First-principles data

CuNiF4 (space group Cmmm), +1.5% [100] uniaxial strain / PET-OMat-S (machine-learned potential) / strain-induced change in total energy: 1.240 meV atom⁻¹ / longitudinal stress in uniaxial tension (+) or compression (−): 2.282 GPa
ordered ScTa0.5Nb0.5Ru2Si2 (space group Pm), +2.25% shear, axes [001] and [100] / PET-MAD-S 1.6 (machine-learned potential) / strain-induced change in total energy: 1.972 meV atom⁻¹ / σ_shear: 1.835 GPa
ordered Si0.5Ge0.5 (space group Cm), uniaxial strain ∥ [100]: +3%, transverse dimensions constant / PBEsol (remark: doubtful) / strain-induced change in total energy: 10.68 meV atom⁻¹
beta-hafnium molybdate (space group C2/c), (001) biaxial strain, ε = +2% / PBEsol / strain-induced change in total energy: 5.597 meV atom⁻¹ / average in-plane stress (tensile positive): 3.686 GPa
indium disilicate (space group C2/m), (100) biaxial strain, ε = +0.75% / PBE+D3(BJ) / strain-induced change in total energy: 0.881 meV atom⁻¹ / average in-plane stress (tensile positive): 1.510 GPa
HfNbGe2Si2 (space group C2), +0.5% [010] uniaxial strain / PET-OMat-S (machine-learned potential) / strain-induced change in total energy: 0.247 meV atom⁻¹ / longitudinal stress in uniaxial tension (+) or compression (−): 0.963 GPa
AlN (space group Fm-3m), -1% uniaxial strain along [111] / PBEsol+D3 / strain-induced change in total energy: 1.788 meV atom⁻¹ / longitudinal stress in uniaxial tension (+) or compression (−): -7.043 GPa
ordered ScIn0.5Al0.5O3 (space group R3), (0001) biaxial strain, ε = +2% / r²SCAN / strain-induced change in total energy: 11.20 meV atom⁻¹ / average in-plane stress (tensile positive): 8.156 GPa
ordered Sc0.6In0.4N (space group C2/m), +0.5% [001] uniaxial strain / PBEsol / strain-induced change in total energy: 0.260 meV atom⁻¹ / longitudinal stress in uniaxial tension (+) or compression (−): 1.649 GPa
Fe7Co (space group Immm), (001) biaxial strain, ε = +1% / MACE-MPA-0 (machine-learned potential) / strain-induced change in total energy: 2.960 meV atom⁻¹ / average in-plane stress (tensile positive): 3.939 GPa
CdHgZnS3 (space group P3m1), +4.5% shear strain between [1-100] and [11-20] / PBEsol / strain-induced change in total energy: 3.292 meV atom⁻¹ / σ_shear: 1.017 GPa
ordered Al0.5Ga1.5O3 (space group Cm), (010) biaxial strain, ε = +1% / PET-OMAD-S (machine-learned potential) / strain-induced change in total energy: 2.354 meV atom⁻¹ / average in-plane stress (tensile positive): 3.648 GPa
NiFe (space group R-3m), +2% uniaxial strain along [11-20], other dimensions held / PBEsol (remark: doubtful) / strain-induced change in total energy: 3.933 meV atom⁻¹
B2 ruthenium monosilicide, under biaxial strain of +3% in the (110) plane, other dimensions fixed / PET-MAD-S 1.6 (machine-learned potential) / strain-induced change in total energy: 33.98 meV atom⁻¹ / average in-plane stress (tensile positive): 13.63 GPa
ordered Na0.5Li0.5NbO3 (space group R3), (11-20) biaxial strain, ε = +0.8% / PBE / strain-induced change in total energy: 0.726 meV atom⁻¹ / average in-plane stress (tensile positive): 1.345 GPa
β-TaNO (space group P21/c), -0.8% biaxial strain in the (010) plane / LDA / strain-induced change in total energy: 2.326 meV atom⁻¹ / average in-plane stress (tensile positive): -4.193 GPa
zinc-blende aluminium phosphide (space group F-43m), (110) biaxial strain, ε = -0.5% / PBEsol / strain-induced change in total energy: 0.589 meV atom⁻¹ / average in-plane stress (tensile positive): -0.876 GPa
3C-SiC (space group F-43m), +2% biaxial strain in the (111) plane, other dimensions held / GFN1-xTB (tight binding) / strain-induced change in total energy: 14.18 meV atom⁻¹ / average in-plane stress (tensile positive): 9.651 GPa
ordered Ge0.9Si0.1 (space group R3m), (0001) biaxial strain, ε = -2.4% / GFN1-xTB (tight binding) / strain-induced change in total energy: 12.80 meV atom⁻¹ / average in-plane stress (tensile positive): -3.561 GPa
niobium diselenide, isolated sheet, uniaxial strain of +0.5% in the sheet plane, transverse to the shortest primitive vector / MACE-MPA-0 (machine-learned potential) / strain-induced change in total energy: 0.185 meV atom⁻¹ / uniaxial stress as force per unit width (positive for tension): 0.334 N/m
In6Se5S, isolated sheet, biaxially strained in plane by -1.2% / PBEsol / strain-induced change in total energy: 2.267 meV atom⁻¹ / mean in-plane stress (σxx + σyy)/2 (negative in compression): -0.891 N/m
TiMo3Fe8 (space group P3m1), -1.5% uniaxial strain along [0001] / EAM (force field) / strain-induced change in total energy: 2.210 meV atom⁻¹ / longitudinal stress in uniaxial tension (+) or compression (−): -3.545 GPa
Li2HfMoO6 (space group R3), -1.5% [0001] uniaxial strain / PBEsol / strain-induced change in total energy: 1.574 meV atom⁻¹ / longitudinal stress in uniaxial tension (+) or compression (−): -2.938 GPa
titania (space group P3221), (0001) biaxial strain, ε = +1.6% / LAK / strain-induced change in total energy: 1.601 meV atom⁻¹ / average in-plane stress (tensile positive): 1.066 GPa